{"formula": "CuInO2 (copper indium oxide)", "sg": "P3m1, no. 156", "case": "+3% [0001] uniaxial strain, lateral dimensions fixed", "xc": "PBEsol", "average nearest-neighbor distance ⟨d_NN⟩ [Å]": 2.067, "shortest bond length from O to its first coordination sphere [Å]": 2.014, "longest center-to-vertex distance in the O coordination polyhedron [Å]": 2.262}
{"formula": "In2AlAs3", "sg": "I-4m2", "case": "on the lattice of In2AlP3", "xc": "PBE", "average nearest-neighbor distance ⟨d_NN⟩ [Å]": 2.486, "mean As-site bond distance (CN = 4) [Å]": 2.513}
{"formula": "HfTiO4", "sg": "P-421m", "case": "+2.25% shear strain between [100] and [001]", "xc": "PBE", "average nearest-neighbor distance ⟨d_NN⟩ [Å]": 1.984, "shortest bond length from Ti to its first coordination sphere [Å]": 1.943, "longest center-to-vertex distance in the Ti coordination polyhedron [Å]": 2.036}
{"formula": "HfRh3", "sg": "Pm-3m, no. 221", "case": "ε_biax = -3.6% in the (001) plane, all other strains zero", "xc": "r2SCAN", "average nearest-neighbor distance ⟨d_NN⟩ [Å]": 2.669, "shortest bond length from Hf to its first coordination sphere [Å]": 2.669, "longest center-to-vertex distance in the Hf coordination polyhedron [Å]": 2.719}
{"formula": "AgCuPdAl", "sg": "F-43m, no. 216", "case": "cell parameters taken from AgCuPdSn", "xc": "PBEsol", "average nearest-neighbor distance ⟨d_NN⟩ [Å]": 2.744, "mean Al-site bond distance (CN = 8) [Å]": 2.744}
{"formula": "BaPd2As2", "sg": "C2/m, no. 12", "case": "cell parameters taken from BaNi2As2", "xc": "PBE", "average nearest-neighbor distance ⟨d_NN⟩ [Å]": 2.672, "mean Pd-site bond distance (CN = 4) [Å]": 2.513}
{"formula": "Ru3Cu2NiAl6", "sg": "Cmmm, no. 65", "case": "-3.6% [010] uniaxial strain, lateral dimensions fixed", "xc": "r2SCAN", "average nearest-neighbor distance ⟨d_NN⟩ [Å]": 2.485, "shortest bond length from Ru to its first coordination sphere [Å]": 2.466, "longest center-to-vertex distance in the Ru coordination polyhedron [Å]": 2.978}
{"formula": "NbTi3Si2Ge2", "sg": "Pmmm, no. 47", "case": "+1.5% [001] uniaxial strain, lateral dimensions fixed", "xc": "PBE", "average nearest-neighbor distance ⟨d_NN⟩ [Å]": 2.633, "shortest bond length from Ge to its first coordination sphere [Å]": 2.635, "longest center-to-vertex distance in the Ge coordination polyhedron [Å]": 2.994}
{"formula": "Ba2ZrTiO6", "sg": "P4/mmm, no. 123", "case": "shear strain of +2.4% between the [100] and [001] directions", "xc": "PBEsol", "average nearest-neighbor distance ⟨d_NN⟩ [Å]": 2.165, "shortest bond length from O to its first coordination sphere [Å]": 1.937, "longest center-to-vertex distance in the O coordination polyhedron [Å]": 2.128}
{"formula": "NaLiGa2Se4", "sg": "C2221, no. 20", "case": "+1.5% [010] uniaxial strain, lateral dimensions fixed", "xc": "PBEsol", "average nearest-neighbor distance ⟨d_NN⟩ [Å]": 2.470, "shortest bond length from Li to its first coordination sphere [Å]": 2.563, "longest center-to-vertex distance in the Li coordination polyhedron [Å]": 2.660}
{"formula": "RbCdScN2", "sg": "P-4m2, no. 115", "case": "cell parameters taken from RbMgScN2", "xc": "PBE", "average nearest-neighbor distance ⟨d_NN⟩ [Å]": 2.379, "mean Cd-site bond distance (CN = 4) [Å]": 2.221}
{"formula": "rhombohedral germanium monotelluride", "case": "ε_biax = -2.4% in the (10-10) plane, all other strains zero", "xc": "PBEsol", "average nearest-neighbor distance ⟨d_NN⟩ [Å]": 2.803, "shortest bond length from Te to its first coordination sphere [Å]": 2.803, "longest center-to-vertex distance in the Te coordination polyhedron [Å]": 3.054}